First-principles data

* quartz (SiO2) [P3_221], H-C pair (H(i)–C(O)), charge 0, spin 1/2, about C1 symmetry, nucleus: O with 2 Si at 1.61 Å, 3.3 Å from the atom with the most spin: r2SCAN on HSE06 geometries (remark: in a test radical the isotropic part was over 25% off the all-electron value) a_iso(¹⁷O) -5.60 MHz, b(¹⁷O) in A∥ = a + 2b -1.32 MHz
* the gas-phase reaction cyclo[C(CH2CH3)CH2CH2CH2CH2CH] → cyclo[C(CHCH2)CH2CH2CH2CH2CH] + H2: PBE0-D3(BJ) (remark: not checked against measurements) enthalpy of reaction at 298 K 124.9 kJ/mol, reaction entropy change, ΔS_r, at 298 K and 1 bar 120 J/(mol K)
* Al-terminated θ-CuAl2(110) with one adsorbed C atom per cell, cut with its top layer 1.35 Å above the next (Al) layer, termination variant 1, 163 Å² surface cell: LAK + Boltzmann transport (remark: the same calculation in r2SCAN missed its lab check on pure metals) 1 - p (0 for a specular surface) 0.651, Δρ·d per surface, thick-film limit, averaged over current directions 8.75 μΩ cm nm, resistivity size-effect coefficient per surface, Δρ × t, thick-film limit, transport along [001] 8.05 μΩ cm nm, resistivity size-effect coefficient per surface, Δρ × t, thick-film limit, transport along [1-10] 9.45 μΩ cm nm, defect cross-section for diffuse scattering 42.4 Å², rise in ρd above the clean-surface value, normalised to one defect per nm² 5.70 μΩ cm nm
* reaction W((CH3)3CN)2(N(CH3)2)2(g) → W(s) + 3/2 CH3C(CH2)CH3(g) + 2 CH3NCH2(g) + 2 HCN(g) + 3 H2(g): RPBE//rev-vdW-DF2 (remark: this method missed its lab check, putting depositions too far uphill) reaction energy without zero-point or thermal corrections 5.95 eV, reaction free energy at 200 °C with each gas at 1 bar -0.40 eV, reaction free energy at 300 °C with each gas at 1 bar -1.51 eV, reaction free energy at 400 °C with each gas at 1 bar -2.62 eV
* the gas-phase dissociation NbO2F⁺ → NbOF⁺ + O: ωB97M-V//ωB97X-D3(BJ) (remark: not checked against measurements) reaction energy for dissociation at 0 K 3.85 eV
* Cl-covered InP(110) at a coverage of 5.4 Cl atoms/nm², starting from the clean surface, simulation cell with a 1.47 nm² cross-section parallel to the surface: r2SCAN+rVV10 (remark: a rebuilt layer, which a real surface needn't reach; from a provisional projection) average Cl–In ICOHP of added Cl bonded to 1 In -5.69 eV, mean ICOBI per Cl–In bond, added Cl with 1 In neighbours 0.86
* amorphous Si3N4 with NH2 and NH surface densities of 4.3 and 4.3 nm⁻², etch step (*N)2Si(OH)2 + H2O(g) → (*N)Si(OH)3 + *NH (H2O breaking the Si-N back bond; once the site has reacted with 1 H2O), site: Si, initial bonds: O 1.63 Å, O 1.66 Å, N 1.75 Å, N 1.79 Å, bond broken: 1.75 Å, cell area: 1.16 nm²: RPBE//r2SCAN+rVV10 (remark: r2SCAN+rVV10 missed its lab check on barriers; its edge-sharing tetrahedra may be unusually reactive; one patch of a glass that a learned potential made; one site of one small amorphous model; the surface is metastable, as it has a lower form) activation barrier relative to the adsorbed reactants 1.90 eV, relative TS energy (separated reactants = 0) 1.76 eV, reverse activation barrier 0.87 eV
* α-Al2O3 [R-3c], C on O's site next to interstitial H, charge 0, spin 1/2, about C1 symmetry, nucleus: O with 4 Al at 1.86 to 1.99 Å, 2.81 Å from the atom with the most spin: DFT-HSE06 smallest-magnitude principal value of the ¹⁷O hyperfine tensor -10.8 MHz, intermediate-magnitude principal value of the ¹⁷O hyperfine tensor -10.9 MHz, principal component of A(¹⁷O) with the largest absolute value -27.9 MHz, core spin-polarisation contribution to A_iso(¹⁷O) 4.31 MHz
* HNMe2 adsorbed on amorphous InGaZnO4 with 6.9 OH per nm², 0.86 intact molecules per nm²: r2SCAN+rVV10 (remark: one small patch, and a learned potential made the glass; the surface is metastable, as it has a lower form) adsorption-induced deformation energy of the surface 0.49 eV, adsorbate contribution to the deformation energy 0.04 eV, interaction term of the adsorption energy, with adsorbate and surface in their deformed geometries -1.80 eV, adsorption energy contribution from nonlocal vdW correlation -0.37 eV
* pseudomorphic Al/Au(110), film thickness of 2 monolayers: r2SCAN+rVV10 electron work function 4.29 eV, d_min between first-ML atoms and substrate Au 2.70 Å, Bader charge per atom in the first layer 1.14 e, size of the outermost atomic layer's Hirshfeld spin moment, per atom 0.00 μ_B
* peroxide state of self-trapped holes (charge +2) in amorphous In-Ga oxide with cation ratio In:Ga = 3:1, on atoms at most a few Å from an O site at the VB maximum, starting In–O bond distances 2.05/2.14/2.19 Å: DD-PBE0 (remark: a learned potential made the glass; not checked against measurements, and a related check on crystals missed; one site in one model) transition level (+2/0) below E_c 1.38 eV, transition level (+2/0) above E_v 1.53 eV
* gas-phase dissociative electron attachment e⁻ + VO(OMe)2 → VO(OMe)⁻ + OCH3: r2SCAN-D4//ωB97X-D3(BJ) (remark: not checked against measurements) E_th (thermochemical, 0 K) 3.11 eV
* Ru(0001), with a quarter layer of O in hcp hollows (2×2), surface Ru atom (bonded to H and 9 Ru, and to Si of the adsorbate; 1.1 Å below the adsorbate-free surface's top heavy atom) beside reacted SiHCl3 (split into Cl2Si (on O and Ru), H (on Ru) and Cl (on Ru)), coverage 0.99 per nm²: RPBE ΔSCF on r2SCAN+rVV10 geometries (remark: its lab check passed, but had no case like this; other products may be lower) binding energy E_b of the ruthenium 3d5/2 level with respect to the Fermi energy after calibration to one experimental line 279.76 eV, Ru 3d5/2 BE shift from the substrate signal -0.24 eV
* gas-phase dissociation SiMe2(SiMe3) → SiMe(SiMe3) + CH3: ωB97M-V//ωB97X-D3(BJ) (remark: not checked against measurements) 0 K bond dissociation energy 2.84 eV
* the gas-phase reaction InMe3(NMe3) → InMe3 + NMe3: ωB97M(2)//PBE0-D3(BJ) (remark: this method missed its lab check) ΔH_diss(298 K) of the bond 83.9 kJ/mol
* substitutional Ir on the Ti site in amorphous TiB2, unweighted average over sites: PBEsol on r2SCAN geometries (remark: not checked against measurements; a learned potential made the glass; some hops differ from the host atom's; sites were chosen for an easy hop of the host's atom) binding energy to a neighboring Ti vacancy (positive = attractive) 0.08 eV, difference in vacancy-mediated diffusion activation energy from Ti self-diffusion, taken as barrier difference less vacancy binding energy -0.47 eV
* 2H-MoSe2 [P63/mmc], interstitial Zn: r2SCAN+rVV10 with HSE06 band edges (remark: a further charge may be stable; a lower state may be missing) upper limit of the stable charge-state range 2 e, lower limit of the stable charge states 0.00 e
* amorphous 2:1:1 indium-gallium-zinc oxide, H atom (of a hydroxyl; nearest O at 1.016 and 1.55 Å; its O has Ga at 1.98 Å (which has 4 O), Zn at 2.26 Å (5 O), In at 2.28 Å (6 O)) at interstitial H (charge +1; as a hydroxyl; nearest metals Ga at 2.3 Å, Zn at 2.5 Å, In at 2.7 Å, Ga at 2.7 Å and Zn at 2.8 Å): DFT-r2SCAN (remark: such values missed their lab check, which had only other elements; a learned potential made the glass) C_Q (e²qQ/h) of ²H 0.157 MHz, asymmetry parameter η of the electric field gradient tensor 0.11
* diffusion of the Si self-interstitial along the coincidence interface of Si-terminated CoSi2(111) with Ti(0001), matched at 7:12 surface cells, rotated by 10.9°, Ti strained by -2.2% and -2.2%: RPBE (remark: the same calculation in r2SCAN missed its lab check; an idealized interface; may depend on the cell's width; metastable, as the host can rebuild around the defect; the defect probably lies lower away from the interface; not relaxed in its magnetic state; the defect's lowest form includes an antisite, and might come apart; the interface was relaxed in a higher electronic state) lowest-direction migration energy relative to bulk -1.35 eV, migration barrier in the easiest direction minus the bulk's, plus the segregation energy -2.71 eV
* sigma-5 (210)[001] symmetric tilt grain boundary in fcc Al with Ga impurity, areal solute density 1/0.89 nm⁻²: DFT-r2SCAN (remark: this method missed its lab check) ΔE_seg for the most stable segregation site, bulk Al substitutional reference (negative = attractive) -0.28 eV
* bare Cu(111), reaction [C6H4N3]* + HfCp(NMe2)3 → NMe2* + [C6H4N3]Hf(C5H5)(NMe2)2* (HfCp(NMe2)3 = (cyclopentadienyl)tris(dimethylamido)hafnium) at a full inhibitor layer of benzotriazole (bound by benzotriazole → C6H4N3* + ½ H2; 4.7 per nm²), less one molecule per cell,, 1.48 nm² cell, gas at 10 Pa: transition-state theory on rev-vdW-DF2//r2SCAN+rVV10 (remark: not checked against measurements; a higher saddle may lie on the way; a surface atom is drawn up, over an unknown barrier; from a constrained structure, not a true saddle; with estimated vibrations) log10(r_net / s⁻¹) per site at 150 °C, competing reactions neglected -23.6, log10(r_net / s⁻¹) per site at 250 °C, competing reactions neglected -19.6, log10(r_net / s⁻¹) per site at 350 °C, competing reactions neglected -17.2
* NH3 attack on cluster-modeled low-k organosilicate (Si(CH3)3-OSiH3) in water with Si-O bond rupture, associative attack at 1 molar etchant, with 3 more water molecules included explicitly: ωB97M-V/SMD//B3LYP-D4 (remark: this method missed its lab check) relative Gibbs energy of the pre-reactive complex (25 °C, separated reactants as zero) 33.0 kJ/mol, ΔG(separated reactants → intermediate adduct) at 25 °C 73.0 kJ/mol, free energy of the second transition state (Si–O bond breaking) relative to the isolated reactants at 25 °C 112.0 kJ/mol, Gibbs free energy of the product complex relative to the separated reactants at 25 °C 84.5 kJ/mol
* Si2N• center near the Si3N4/Si(001) interface, in the silicon, 0.7 Å away from interface 1: TASK (remark: one site in one model; one charge is only metastable; the same calculation in HSE06 failed its lab check) energy of the +1/-1 charge transition level above the valence-band maximum of silicon -0.43 eV
* near-interface oxygen vacancy in a-Al2O3/a-InGaZnO4, at a depth of 3.1 Å in amorphous Al2O3 from interface 2, 3-fold coordinated by Al: DFT-HSE06 (remark: one site in one model; one charge is only metastable; not converged with the cell's size; a lower structure may be missing; this method missed its lab check) (+2/0) charge transition level above the VBM of amorphous Al2O3 3.63 eV, trap depth below the conduction band of amorphous Al2O3, +2/0 transition 1.81 eV
* amorphous 3:1:1 indium-gallium-zinc oxide, O atom (bonded to 1 In and 2 Zn; 3.49 Å from the defect) at an O vacancy (charge 0; the missing O was bonded to 4 In; nearest metals In at 1.9 Å, In at 2.0 Å, In at 2.6 Å, In at 2.6 Å and In at 3.6 Å): DFT-r2SCAN (remark: not checked against measurements; a learned potential made the glass; with the core hole its sign may differ) initial-state O 1s binding energy relative to the average for oxygen in the defect-free film -0.10 eV, O 1s BE shift (initial state only, same atom, defective minus pristine) -0.06 eV
* first transition state in the aqueous oxidation of the Si-H bond of Si(OH)2F-H by HO2⁻, 3 further explicit waters, etchant at 1 mol/L, multistep oxidation; at this point: Si-O forms: ωB97M-V/SMD//B3LYP-D4 WBI of the Si–H bond to the leaving group 0.82, intrinsic atomic orbital (IAO) charge on the Si center 1.73 e, q_IAO(leaving H) -0.24 e, Wiberg bond order of the Si–O bond being formed 0.10
* the reactant complex of the gas-phase ligand exchange ReF6 + Al(CH3)3 → Re(CH3)F5 + Al(CH3)2F, doublet: PBE0-D3(BJ)//ωB97X-D3(BJ) (remark: not checked against measurements; strong spin-orbit coupling is left out) relative enthalpy at 298 K (vs. separated reactants) -21.6 kJ/mol
* Ni4Ti3 [R-3], relaxed using the r2SCAN functional: LAK Sharvin conductance per unit area through the (0001) plane 0.503 ×10¹⁵ S/m², Sharvin conductance per unit area through the (10-10) plane 0.377 ×10¹⁵ S/m², Sharvin conductance per unit area through the (11-20) plane 0.374 ×10¹⁵ S/m², Sharvin conductance per unit area through the (10-11) plane 0.476 ×10¹⁵ S/m²
* amorphous 3:2:1 indium-gallium-zinc oxide, In atom (neighbours O at 2.09, 2.13, 2.15, 2.18 and 2.19 Å; nearest metal In at 3.24 Å; 2.34 Å from the defect) at an O vacancy (charge +1; the missing O was bonded to 3 In; nearest metals In at 2.1 Å, In at 2.2 Å, In at 2.3 Å, Ga at 3.0 Å and Ga at 3.4 Å): HSE06 on r2SCAN geometries (remark: not checked against measurements; a learned potential made the glass; it may ionize in a larger cell; this method's Ga and In couplings were 30 to 70% too small in two measured radicals; the isotropic part lacks core polarization; this form is never the stable one in HSE06) isotropic hyperfine interaction with the indium-115 nucleus 180 MHz, principal ¹¹⁵In hyperfine coupling constant of least magnitude 169 MHz, ¹¹⁵In hyperfine interaction along the principal axis of second-strongest coupling 172 MHz, ¹¹⁵In hyperfine interaction along the principal axis of strongest coupling 199 MHz
* amorphous 2:3:1 indium-gallium-zinc oxide, In atom (bonded to 6 O; 2.75 Å from the defect) at interstitial H (charge +1; as a hydroxyl; nearest metals In at 2.7 Å, In at 2.8 Å, In at 2.9 Å, In at 2.9 Å and In at 3.0 Å): DFT-r2SCAN (remark: such values missed their lab check, which had only other elements; a learned potential made the glass; the sign means little, as η is near 1) ¹¹⁵In quadrupolar coupling constant C_Q -284 MHz, asymmetry parameter η of the electric field gradient tensor 0.95
* the reaction Mo(NH)Cl* → Mo(NH)* + Cl* on Mo/N-terminated β-Mo2N(001): RPBE//rev-vdW-DF2 transition-state energy relative to the adsorbed reactant 1.15 eV
* a free-standing (-111) film of 5 cation layers cut from monoclinic (P21/c) ZrO2, with 1 × (O replaced by 2 F) on each face per 44 Å² cell: r2SCAN+rVV10 (remark: not checked against measurements) effective coordination number in cation layer 1 from the surface, averaged over both faces 6.2, effective coordination number in cation layer 2 from the surface, averaged over both faces 6.8, effective coordination number in cation layer 3 from the surface, averaged over both faces 6.7